Simulation summary

At the r2SCAN shifted to the HSE06 gap level, monoclinic BaTlClF₄ in C2/m shows a n(0) of 1.54, a clamped-ion dielectric permittivity ε(∞) of 2.37, an index of refraction at 589 nm of 1.56, an optical anisotropy Δn in the long-wavelength limit of 0.127, a birefringence (λ = 589 nm) of 0.142 and an Abbe's number of 34.
At the r2SCAN+U shifted to the HSE06 gap level, rhombohedral FeMg₂BiO₆ in R3 shows a n(0) of 2.17, a clamped-ion dielectric permittivity ε(∞) of 4.71, an index of refraction at 589 nm of 2.30, an optical anisotropy Δn in the long-wavelength limit of 0.040, a birefringence (λ = 589 nm) of 0.038 and an E_onset (direct absorption, α = 1/μm) of 3.06 eV.
At the r2SCAN+rVV10 shifted to the HSE06 gap level, Hf2Se3S in P-3m1 shows a n(0) of 3.03, a clamped-ion dielectric permittivity ε(∞) of 9.18, an index of refraction at 589 nm of 3.83, an optical anisotropy Δn in the long-wavelength limit of 0.469, a birefringence (λ = 589 nm) of 0.807 and an E_onset (direct absorption, α = 1/μm) of 1.58 eV.
At the r2SCAN+rVV10 shifted to the HSE06 gap level, tetragonal Ca₃Fr₄Br₁₀ in I4/mmm shows a n(0) of 1.74, a clamped-ion dielectric permittivity ε(∞) of 3.02, an index of refraction at 589 nm of 1.77, an optical anisotropy Δn in the long-wavelength limit of 0.004, a birefringence (λ = 589 nm) of 0.004 and an Abbe's number of 36.